DFT results

Rh2CoSe6, (100) film, about 9 Å thick (on the ordered crystal's own axes), with S for the outermost Se
functional: DFT (PBEsol)
calculated band gap: 0.0 eV

Hf2ZrNi (P4/mmm), (110) surface, 11.2 Å film
functional: DFT (PBEsol)
calculated band gap: 0.0 eV